Computed values

ordered In0.75Ga0.25N (space group P-43m) / r2SCAN meta-GGA / volume 14.4 Å³/atom